Relaxed structures from a DFT study of Ru at the Σ9 (114)[1-10] symmetric tilt grain boundary in bcc W

They can include metastable forms and reference structures, such as a clean host or a free molecule. Learned potentials proposed many of the starting structures, and made any amorphous part.

A slab (RuW135), relaxed in r2SCAN with the first 16 atoms held:
136
Lattice="8.9633 0 0 0 9.507 0 0 0 37.62" pbc="T T F"
W 1.118 1.803 18.178
W 5.6 1.803 18.178
W 3.359 6.556 18.178
W 7.84 6.556 18.178
W 3.359 2.422 19.539
W 7.84 2.422 19.539
W 1.118 7.175 19.539
W 5.6 7.175 19.539
W 1.118 4.515 19.801
W 5.6 4.515 19.801
W 3.359 9.269 19.801
W 7.84 9.269 19.801
W 1.118 1.886 20.932
W 5.6 1.886 20.932
W 3.359 6.64 20.932
W 7.84 6.64 20.932
W 7.835 2.399 6.498
W 1.103 7.082 6.519
W 5.594 7.085 6.519
Ru 3.352 2.49 6.622
W 3.356 4.944 7.147
W 1.126 0.131 7.167
W 5.583 0.133 7.167
W 7.838 4.904 7.16
W 1.091 2.869 7.76
W 5.623 2.871 7.76
W 3.356 7.61 7.79
W 7.836 7.612 7.788
W 3.355 0.719 8.509
W 7.837 0.758 8.505
W 1.115 5.513 8.528
W 5.595 5.514 8.528
W 3.357 3.43 9.314
W 7.839 3.419 9.325
W 1.112 8.181 9.321
W 5.601 8.181 9.321
W 1.116 1.305 10.045
W 5.595 1.306 10.046
W 3.355 6.053 10.058
W 7.837 6.056 10.065
W 1.12 3.927 10.796
W 5.593 3.926 10.796
W 3.357 8.688 10.794
W 7.839 8.687 10.8
W 3.356 1.807 11.523
W 7.838 1.807 11.532
W 1.116 6.563 11.541
W 5.596 6.563 11.54
W 3.357 4.453 12.291
W 7.838 4.454 12.295
W 1.116 9.209 12.288
W 5.597 9.21 12.288
W 1.116 2.346 13.043
W 5.599 2.346 13.043
W 3.357 7.098 13.047
W 7.839 7.101 13.046
W 3.358 0.232 13.773
W 7.84 0.232 13.774
W 1.115 4.983 13.773
W 5.6 4.984 13.774
W 3.358 2.864 14.519
W 7.839 2.863 14.52
W 1.117 7.618 14.523
W 5.598 7.619 14.523
W 1.116 0.739 15.262
W 5.597 0.739 15.261
W 3.357 5.494 15.262
W 7.839 5.493 15.263
W 1.117 3.401 16.029
W 5.598 3.401 16.029
W 3.357 8.156 16.028
W 7.839 8.155 16.029
W 3.357 1.266 16.787
W 7.839 1.266 16.787
W 1.117 6.019 16.785
W 5.598 6.019 16.786
W 3.359 3.977 17.468
W 7.841 3.977 17.466
W 1.118 8.731 17.468
W 5.599 8.731 17.467
W 3.359 4.045 21.601
W 7.841 4.045 21.601
W 1.118 8.798 21.601
W 5.6 8.798 21.601
W 7.84 1.35 22.344
W 3.358 1.35 22.344
W 1.117 6.103 22.343
W 5.599 6.103 22.344
W 1.117 3.486 23.084
W 5.599 3.486 23.084
W 3.358 8.239 23.084
W 7.84 8.239 23.084
W 1.118 0.826 23.851
W 5.6 0.826 23.851
W 3.359 5.579 23.851
W 7.841 5.579 23.851
W 3.359 2.95 24.574
W 7.84 2.95 24.574
W 1.118 7.703 24.574
W 5.6 7.703 24.574
W 3.358 0.31 25.321
W 7.84 0.31 25.321
W 1.117 5.063 25.32
W 5.599 5.063 25.32
W 1.117 2.422 26.071
W 5.598 2.422 26.071
W 3.357 7.175 26.071
W 7.839 7.175 26.071
W 3.358 4.539 26.822
W 7.839 4.539 26.822
W 1.117 9.292 26.822
W 5.598 9.292 26.822
W 3.357 1.914 27.557
W 7.839 1.914 27.557
W 1.116 6.668 27.557
W 5.598 6.668 27.557
W 1.117 4.039 28.29
W 5.599 4.039 28.29
W 3.358 8.793 28.29
W 7.84 8.793 28.29
W 1.116 1.369 29.101
W 5.598 1.369 29.101
W 3.357 6.122 29.101
W 7.839 6.122 29.101
W 3.358 3.47 29.841
W 7.839 3.47 29.841
W 1.117 8.223 29.841
W 5.598 8.223 29.841
W 3.355 0.741 30.454
W 7.837 0.741 30.454
W 1.114 5.495 30.454
W 5.596 5.495 30.454
W 1.114 2.984 31.11
W 5.596 2.984 31.11
W 3.355 7.738 31.11
W 7.837 7.738 31.11

A slab (RuW135), relaxed in r2SCAN with the first 16 atoms held:
136
Lattice="8.9633 0 0 0 9.507 0 0 0 37.62" pbc="T T F"
W 1.118 1.803 18.178
W 5.6 1.803 18.178
W 3.359 6.556 18.178
W 7.84 6.556 18.178
W 3.359 2.422 19.539
W 7.84 2.422 19.539
W 1.118 7.175 19.539
W 5.6 7.175 19.539
W 1.118 4.515 19.801
W 5.6 4.515 19.801
W 3.359 9.269 19.801
W 7.84 9.269 19.801
W 1.118 1.886 20.932
W 5.6 1.886 20.932
W 3.359 6.64 20.932
W 7.84 6.64 20.932
W 3.348 2.367 6.506
W 7.829 2.367 6.506
W 1.107 7.12 6.506
W 5.588 7.12 6.506
W 1.11 0.125 7.16
W 5.591 0.125 7.16
W 3.351 4.879 7.16
W 7.832 4.879 7.16
W 1.111 2.856 7.777
W 5.593 2.856 7.777
W 3.352 7.609 7.777
W 7.834 7.609 7.777
W 3.352 0.753 8.512
W 7.834 0.753 8.512
W 1.111 5.506 8.512
W 5.593 5.506 8.512
W 3.353 3.423 9.324
W 7.835 3.422 9.324
W 1.113 8.176 9.324
W 5.594 8.176 9.324
W 1.112 1.299 10.058
W 5.593 1.299 10.058
W 3.353 6.052 10.058
W 7.834 6.052 10.058
W 1.113 3.926 10.8
W 5.594 3.926 10.8
W 3.353 8.679 10.8
W 7.835 8.679 10.8
W 3.353 1.803 11.535
W 7.835 1.803 11.535
W 1.112 6.556 11.535
W 5.594 6.556 11.535
W 3.354 4.451 12.291
W 7.836 4.451 12.291
W 1.113 9.204 12.291
W 5.595 9.204 12.291
W 1.115 2.343 13.045
W 5.596 2.343 13.045
W 3.355 7.096 13.045
W 7.837 7.096 13.045
W 3.356 0.228 13.774
W 7.838 0.228 13.774
W 1.115 4.982 13.774
W 5.597 4.982 13.774
W 3.356 2.862 14.522
W 7.837 2.862 14.522
W 1.115 7.615 14.522
W 5.596 7.615 14.522
W 1.115 0.737 15.263
W 5.596 0.737 15.263
W 3.356 5.49 15.263
W 7.837 5.49 15.263
W 1.115 3.4 16.029
W 5.597 3.4 16.029
W 3.356 8.153 16.029
W 7.838 8.153 16.029
W 3.357 1.264 16.787
W 7.838 1.264 16.787
W 1.116 6.018 16.787
W 5.597 6.018 16.786
W 3.358 3.977 17.467
W 7.84 3.977 17.467
W 1.117 8.73 17.468
W 5.599 8.73 17.467
W 3.359 4.044 21.601
W 7.841 4.045 21.599
W 1.118 8.799 21.601
W 5.601 8.798 21.602
W 3.358 1.351 22.345
W 7.84 1.35 22.345
W 1.118 6.102 22.34
W 5.599 6.102 22.34
W 1.117 3.486 23.085
W 5.6 3.486 23.085
W 3.358 8.239 23.081
W 7.84 8.239 23.082
W 1.118 0.826 23.849
W 5.6 0.825 23.849
W 3.36 5.579 23.85
W 7.841 5.579 23.851
W 3.36 2.948 24.575
W 7.841 2.95 24.572
W 1.117 7.703 24.574
W 5.601 7.704 24.574
W 3.359 0.309 25.322
W 7.84 0.309 25.32
W 1.118 5.063 25.319
W 5.6 5.064 25.319
W 1.119 2.421 26.073
W 5.597 2.421 26.073
W 3.358 7.171 26.064
W 7.84 7.176 26.071
W 3.359 4.541 26.828
W 7.841 4.537 26.824
W 1.125 9.292 26.824
W 5.592 9.293 26.825
W 3.358 1.907 27.553
W 7.84 1.916 27.553
W 1.115 6.666 27.555
W 5.601 6.666 27.555
W 1.116 4.04 28.293
W 5.603 4.04 28.293
W 3.36 8.78 28.28
W 7.841 8.794 28.285
W 1.12 1.382 29.101
W 5.597 1.382 29.102
W 3.359 6.125 29.102
W 7.841 6.123 29.106
W 3.36 3.489 29.819
W 1.119 8.226 29.819
W 5.6 8.225 29.82
W 7.841 3.467 29.862
Ru 3.356 0.727 30.4
W 7.84 0.752 30.429
W 1.142 5.489 30.455
W 5.574 5.49 30.456
W 1.152 2.967 31.101
W 5.562 2.968 31.101
W 7.838 7.736 31.096
W 3.357 7.803 31.087

A slab (RuW136), relaxed in r2SCAN with the first 16 atoms held:
137
Lattice="8.9633 0 0 0 9.507 0 0 0 37.62" pbc="T T F"
W 1.118 1.803 18.178
W 5.6 1.803 18.178
W 3.359 6.556 18.178
W 7.84 6.556 18.178
W 3.359 2.422 19.539
W 7.84 2.422 19.539
W 1.118 7.175 19.539
W 5.6 7.175 19.539
W 1.118 4.515 19.801
W 5.6 4.515 19.801
W 3.359 9.269 19.801
W 7.84 9.269 19.801
W 1.118 1.886 20.932
W 5.6 1.886 20.932
W 3.359 6.64 20.932
W 7.84 6.64 20.932
Ru 1.111 4.493 5.861
W 3.341 2.436 6.494
W 7.843 2.441 6.495
W 1.111 7.023 6.485
W 5.588 7.018 6.516
W 5.592 0.13 7.148
W 3.34 4.951 7.098
W 7.852 4.951 7.099
W 1.114 0.133 7.16
W 1.115 2.814 7.799
W 5.596 2.89 7.76
W 3.352 7.607 7.789
W 7.838 7.608 7.788
W 3.365 0.76 8.497
W 7.827 0.76 8.495
W 5.595 5.519 8.545
W 1.114 5.514 8.555
W 3.358 3.425 9.322
W 7.835 3.425 9.322
W 1.114 8.177 9.302
W 5.597 8.19 9.309
W 5.596 1.307 10.048
W 1.115 1.295 10.073
W 3.361 6.056 10.051
W 7.832 6.056 10.052
W 1.115 3.924 10.804
W 5.596 3.926 10.8
W 3.36 8.688 10.793
W 7.834 8.688 10.793
W 3.359 1.808 11.53
W 7.833 1.808 11.529
W 1.115 6.562 11.542
W 5.597 6.566 11.547
W 3.356 4.455 12.294
W 7.839 4.455 12.294
W 1.115 9.209 12.284
W 5.597 9.209 12.286
W 1.116 2.348 13.046
W 5.598 2.346 13.042
W 3.357 7.099 13.042
W 7.839 7.1 13.042
W 3.357 0.231 13.773
W 7.84 0.231 13.773
W 1.117 4.985 13.778
W 5.599 4.985 13.775
W 3.358 2.864 14.519
W 7.839 2.864 14.519
W 1.116 7.618 14.523
W 5.598 7.619 14.524
W 1.116 0.738 15.261
W 5.598 0.739 15.261
W 3.357 5.493 15.264
W 7.839 5.493 15.263
W 1.116 3.401 16.029
W 5.598 3.403 16.028
W 3.358 8.155 16.028
W 7.838 8.155 16.029
W 3.358 1.267 16.786
W 7.839 1.266 16.787
W 1.117 6.02 16.786
W 5.598 6.019 16.786
W 3.358 3.977 17.466
W 7.841 3.977 17.466
W 1.118 8.732 17.467
W 5.599 8.732 17.467
W 3.359 4.044 21.601
W 7.841 4.044 21.601
W 1.118 8.798 21.601
W 5.6 8.797 21.601
W 3.358 1.349 22.344
W 7.839 1.349 22.343
W 1.117 6.103 22.344
W 5.599 6.102 22.344
W 1.117 3.485 23.084
W 5.599 3.485 23.084
W 3.358 8.238 23.084
W 7.84 8.238 23.084
W 1.118 0.824 23.851
W 5.6 0.824 23.851
W 3.359 5.578 23.85
W 7.84 5.578 23.85
W 3.358 2.948 24.574
W 7.84 2.948 24.574
W 1.118 7.702 24.574
W 5.599 7.702 24.574
W 3.358 0.308 25.321
W 7.839 0.308 25.321
W 1.117 5.061 25.321
W 5.599 5.061 25.321
W 1.116 2.42 26.071
W 5.598 2.42 26.071
W 3.357 7.173 26.071
W 7.839 7.173 26.071
W 3.357 4.537 26.821
W 7.839 4.537 26.821
W 1.116 9.29 26.822
W 5.598 9.29 26.822
W 3.357 1.912 27.557
W 7.838 1.912 27.557
W 1.116 6.665 27.556
W 5.598 6.665 27.556
W 1.117 4.037 28.29
W 5.598 4.037 28.29
W 3.358 8.79 28.29
W 7.839 8.79 28.29
W 1.116 1.366 29.101
W 5.598 1.366 29.101
W 3.357 6.119 29.101
W 7.838 6.119 29.101
W 3.357 3.467 29.841
W 7.839 3.467 29.841
W 1.116 8.22 29.841
W 5.598 8.22 29.841
W 3.355 0.738 30.454
W 7.836 0.738 30.454
W 1.114 5.491 30.454
W 5.596 5.491 30.454
W 1.114 2.982 31.11
W 5.596 2.982 31.11
W 3.355 7.735 31.11
W 7.836 7.735 31.11
